Q: What does PBEsol give for hexagonal CaCu2Al [P63/mmc, hexagonal]?
A: The formation energy is -0.25 eV atom⁻¹.

Task: estimate the MACE-MPA-0 (machine-learned potential) result for tetragonal SrNi2Si2 [I4/mmm, tetragonal].
Answer: formation energy -0.56 eV atom⁻¹